compound  system  method  remark  result
clean Ru(0001)  reaction Ru(tmm)(CO)3 → C7H5O3Ru* + H* (by C-H scission; Ru(tmm)(CO)3 = tricarbonyl(trimethylenemethane)ruthenium) at a full inhibitor layer of butylsilane (bound by SiH3(nBu) → SiC4H10* + H2; 6.3 per nm²), 1.57 nm² cell  rev-vdW-DF2//r2SCAN+rVV10  not checked against measurements; a surface atom is drawn up, over an unknown barrier; from a constrained structure, not a true saddle; the reference layer relaxed to a lower form  apparent barrier (transition state vs. separated reactants) 8.18 eV; activation barrier from the adsorbed state 8.49 eV; ΔE_TS, inhibited minus uninhibited surface, each at its best site 11.22 eV
clean Cu(111)  reaction Ru(chd)(CO)3 → Ru(CO)3* + chd* (Ru(chd)(CO)3 = tricarbonyl(1,3-cyclohexadiene)ruthenium) at a full inhibitor layer of butanethiol (bound by BuSH → C4H9S* + ½ H2; 6.1 per nm²), 1.48 nm² cell  r2SCAN+rVV10  not checked against measurements; a surface atom is drawn up, over an unknown barrier; its electronic state is in doubt; the top may be a constrained point on the way into the layer  apparent barrier (transition state vs. separated reactants) 3.54 eV; ΔE_TS, inhibited minus uninhibited surface, each at its best site 4.62 eV
clean W(110)  reaction Si2Cl6 → Si(SiCl3)Cl2* + Cl* at a full inhibitor layer of aniline (bound by aniline → C6H6N* + ½ H2; 2.7 per nm²), less one molecule per cell,, 1.48 nm² cell  r2SCAN+rVV10  not checked against measurements; other bonds change too  apparent barrier (transition state vs. separated reactants) -3.32 eV; ΔE_TS, inhibited minus uninhibited surface, each at its best site -2.58 eV; E(adsorbed products) − E(separated reactants) -3.36 eV
amorphous SiO2 with 4.1 OH per nm²  reaction [C4H12NSi]* + RuCpEt(CO)2 → [C4H12NSi]Ru(C5H5)Et(CO)* + CO (RuCpEt(CO)2 = dicarbonyl(cyclopentadienyl)(ethyl)ruthenium) at a full inhibitor layer of bis(dimethylamino)dimethylsilane (bound by SiMe2(NMe2)2 + H* → SiC4H12N* + C2H7N; 2.1 per nm²), less one molecule per cell,, 1.45 nm² cell  r2SCAN+rVV10  not checked against measurements; an unconfirmed saddle; one patch of a glass that a learned potential made; the reference layer relaxed to a lower form; the slab has a lower form  apparent barrier (transition state vs. separated reactants) 1.84 eV; activation barrier from the adsorbed state 2.61 eV